## tetragonal Rh3CuNi4 (space group P4/mmm)
r2SCAN+SOC results
density of states N(E) averaged over approximately EF ± 0.2 eV: 0.990 states/eV per atom
largest atomic spin magnetic moment: 0.952 μ_B
maximum absolute site-resolved orbital moment m_orb: 0.067 μ_B

## Mo3In (space group Cmmm)
MS-PBEl results
density of states N(E) averaged over approximately EF ± 0.2 eV: 0.624 states/eV per atom
mean magnitude of the group velocity on the Fermi surface: 4.969 10⁵ m/s

## AlB2-type vanadium diboride (space group P6/mmm)
rSCAN results
density of states N(E) averaged over approximately EF ± 0.2 eV: 0.387 states/eV per atom
mean magnitude of the group velocity on the Fermi surface: 5.157 10⁵ m/s

## orthorhombic Ti2Rh2Co3Ni (space group Fmmm), uniaxial strain ε = +1.2% along [001]
HISS results
density of states N(E) averaged over approximately EF ± 0.2 eV: 0.249 states/eV per atom
ΔE vs. the undeformed cell: 1.430 meV/atom
σ (uniaxial, tension positive): 3.268 GPa

## tetragonal La4PdAg3 (space group P4/mmm)
HSE12s results
density of states N(E) averaged over approximately EF ± 0.2 eV: 0.856 states/eV per atom

## FeB-type manganese monoboride
DFT-HSE06 results
density of states N(E) averaged over approximately EF ± 0.2 eV: 0.261 states/eV per atom
spin polarization near the Fermi level: -22.99 %
largest atomic spin magnetic moment: 3.357 μ_B

## rhombohedral TiVMo2O6 (space group R3), biaxially strained by +3.6% in the (0001) plane
vdW-DF-C09 results
remark: doubtful: the cells may be in different spin or electronic states, so their differences needn't come from the stated change
density of states N(E) averaged over approximately EF ± 0.2 eV: 0.810 states/eV per atom
spin polarization near the Fermi level: 22.89 %
largest atomic spin magnetic moment: 1.409 μ_B

## orthorhombic Ti2GaGe3 (space group Amm2), +2.4% (001) biaxial strain, out-of-plane dimension fixed
DFT-r2SCAN results
density of states N(E) averaged over approximately EF ± 0.2 eV: 0.334 states/eV per atom
ΔE vs. the undeformed cell: 17.85 meV/atom
mean biaxial stress (tension positive): 7.005 GPa